Computed values

monoclinic HfO2, Si_Hf-La_Hf associate, charge 0, spin 1/2, about C1 symmetry by DD-PBE0 on HSE06 geometries (remark: a lower, rearranged state exists) → spin population summed over all Hf atoms -0.02 electrons, spin population summed over all La atoms 0.01 electrons, spin population summed over all O atoms 1.02 electrons, spin population summed over all Si atoms 0.00 electrons
H-covered Ge(110) with one adatom bound to each topmost Ge, etch step (*Ge)(*GeH)2GeF + HF(g) + NH3(g) → (*GeH)2GeF2 + *GeH + NH3(g) (HF breaking the Ge-Ge back bond, with NH3 as the proton's relay), 1.36 nm² cell by RPBE//r2SCAN+rVV10 (remark: not checked against measurements) → E_coads (both molecules before reaction, negative when bound) -0.60 eV, energy of reaction for infinitely separated reactants and products 0.17 eV, reaction energy before product desorption (relative to isolated reactants) 0.14 eV, desorption energy of the gas-phase product 0.03 eV
Bi on Mo's site in free-standing monolayer 2H-MoTe2 by DFT-HSE06 (remark: may be a broken-symmetry spin state; such sites, shapes and spins missed their lab check) → net spin magnetic moment (q = -2) 1 μ_B
O vacancy in the interfacial region of orthorhombic Hf0.5Zr0.5O2(100) on amorphous SiO2, 0.3 Å into the orthorhombic Hf0.5Zr0.5O2 from interface 2, total charge 0, reaction: the O vacancy + H2 → 2 H on its cations by r2SCAN+rVV10 (remark: one path at one site in one model; may include a change elsewhere in the stack; not checked against measurements) → E_TS − E_IS 0.93 eV, reverse barrier 1.38 eV, reaction energy -0.45 eV
glassy Hf2Si2O5N2, reaction Hf-N + HCl → Hf-Cl + H-N of one molecule with one Hf-N bond, at one 2.55 Å bond picked as typical, with the attacked Hf bonded to 3 N and 3 O, and the leaving N to 2 Si and 2 Hf at angles of 94°, 97° and 132° to the bond by r2SCAN on r2SCAN+rVV10 geometries (remark: the same calculation in r2SCAN+rVV10 missed its lab check on reaction energies; a learned potential made the glass; other bonds change too; the search is unsure in glasses with a metal; the molecule falls apart with no barrier; the attacked bond doesn't fully break; includes a lasting rearrangement of the glass) → reaction energy ΔE referenced to the isolated molecule and the bare glass, negative if favorable 0.28 eV
GaN (#186), Fe replacing Ga at an edge-type threading dislocation with an a-type Burgers vector, Burgers vector 1/3⟨11-20⟩, line along [0001], glide plane (1-100), core structure: 8 ring, one defect per 10.4 Å of line by DFT-r2SCAN (remark: this method missed its lab check in Si) → segregation energy to the dislocation with E_F at VBM + 0.5 eV, sign chosen so that positive means attraction 0.91 eV, segregation energy to the dislocation with E_F at VBM + 2.03 eV, sign chosen so that positive means attraction 1.00 eV
monoclinic ZrO2, Si_Zr-Mg_Zr associate, charge -2, atom: Mg with 7 O at 2.01 to 2.43 Å and 1 Si at 2.87 Å, part of the defect by PBEsol ΔSCF on r2SCAN geometries (remark: such values missed their lab check, which had only other elements; the frozen core may make Mg's shifts 10 to 20% too large) → Mg 2p BE shift referenced to the magnesium-on-zirconium defect with charge -2 0.02 eV
MgZnO2 (Pmc21), interstitial Mo, an ordered alloy, with the pure elements as reservoirs by rev-vdW-DF2 with HSE06 band edges (remark: a lower state may be missing; an unsure finite-size correction; not checked against measurements) → defect formation energy at mid-gap 3.96 eV, stable charge state q at midgap E_F 3 e